Simulation summary

* amorphous Ga-Zn-O with Ga:Zn = 1:5, O atom (bonded to 2 Ga and 1 Zn; 3.27 Å from the defect) at interstitial H (charge +1; as a hydroxyl; nearest metals Zn at 2.4 Å, Zn at 2.4 Å, Zn at 2.5 Å, Zn at 2.5 Å and Zn at 2.7 Å): HSE06 on r2SCAN geometries (remark: such values missed their lab check; a learned potential made the glass) electric quadrupole coupling constant C_Q of the O-17 nucleus 4.80 MHz
* amorphous In-Ga-Zn oxide (In:Ga:Zn = 1:1:2), O atom (bonded to 2 In and 1 Ga; 3.75 Å from the defect) at an O vacancy with one H 4.3 Å away (charge -1; as H on metal; the missing O was bonded to 2 In and 2 Zn; the metals nearest to the vacant site are In at 1.7 Å, Zn at 1.9 Å, Zn at 2.0 Å, Zn at 2.6 Å and Zn at 3.3 Å): LAK on r2SCAN geometries (remark: such values missed their lab check; a learned potential made the glass; it may ionize in a larger cell; metals trap two of the electrons, and in HSE06 such forms are almost never as stable as charge +1; includes a lasting rearrangement of the glass) electric quadrupole coupling constant C_Q of the O-17 nucleus 3.29 MHz
* am-In2O3, O atom (bonded to 4 In; to 3 In without the defect; 3.76 Å from the defect) at interstitial H (charge -1; as a hydroxyl; nearest metals In at 2.5 Å, In at 2.6 Å, In at 2.7 Å, In at 2.8 Å and In at 2.9 Å): HSE06 on r2SCAN geometries (remark: such values missed their lab check; a learned potential made the glass; it may ionize in a larger cell; metals trap two of the electrons, and in HSE06 such forms are almost never as stable as charge +1; includes a lasting rearrangement of the glass) electric quadrupole coupling constant C_Q of the O-17 nucleus 3.24 MHz
* amorphous In-Ga-Zn oxide (In:Ga:Zn = 1:4:1), O atom (bonded to 2 Ga and 1 Zn; to 1 In, 2 Ga and 1 Zn without the defect; 3.63 Å from the defect) at an O vacancy (charge +2; the missing O was bonded to 2 Ga and 1 Zn; nearest metals Ga at 1.6 Å, Ga at 2.4 Å, Zn at 2.7 Å, Ga at 3.0 Å and Ga at 3.5 Å): LAK on r2SCAN geometries (remark: such values missed their lab check; a learned potential made the glass; includes a lasting rearrangement of the glass) electric quadrupole coupling constant C_Q of the O-17 nucleus 4.67 MHz
* low-density a-InGaZnO4 model with ρ = 5.24 g·cm⁻³, O atom (bonded to 1 Ga and 2 Zn; 2.79 Å from the defect) at an O vacancy (charge 0; the missing O was bonded to 2 Ga and 1 Zn; nearest metals Ga at 1.3 Å, Ga at 1.5 Å, Zn at 3.1 Å, Ga at 3.9 Å and In at 3.9 Å): HSE06 on r2SCAN geometries (remark: such values missed their lab check; a learned potential made the glass; the sign means little, as η is near 1) electric quadrupole coupling constant C_Q of the O-17 nucleus -4.76 MHz
* amorphous In-Zn-O with In:Zn = 5:1, O atom (bonded to 3 In and 1 Zn; 3.12 Å from the defect) at an O vacancy (charge 0; the missing O was bonded to 4 In; nearest metals In at 1.9 Å, In at 2.3 Å, In at 2.5 Å, In at 2.7 Å and Zn at 3.1 Å): r²SCAN (remark: such values missed their lab check; a learned potential made the glass; it may ionize in a larger cell) electric quadrupole coupling constant C_Q of the O-17 nucleus 3.70 MHz, asymmetry parameter η of the electric field gradient tensor 0.46
* amorphous Ga-Zn-O with Ga:Zn = 5:1, O atom (bonded to 2 Ga and 1 Zn; 2.79 Å from the defect) at an O vacancy (charge 0; the missing O was bonded to 3 Ga and 1 Zn; nearest metals Ga at 1.4 Å, Ga at 1.8 Å, Zn at 2.6 Å, Ga at 2.8 Å and Ga at 3.5 Å): LAK on r2SCAN geometries (remark: such values missed their lab check; a learned potential made the glass; includes a lasting rearrangement of the glass) electric quadrupole coupling constant C_Q of the O-17 nucleus 5.34 MHz
* am-Ga2O3, O atom (bonded to 3 Ga; 2.63 Å from the defect) at an O vacancy holding one H (charge +1; as H on metal; the missing O was bonded to 3 Ga; nearest metals Ga at 1.7 Å, Ga at 1.9 Å, Ga at 2.3 Å, Ga at 3.0 Å and Ga at 3.7 Å): r²SCAN (remark: such values missed their lab check; a learned potential made the glass) electric quadrupole coupling constant C_Q of the O-17 nucleus 5.83 MHz, asymmetry parameter η of the electric field gradient tensor 0.57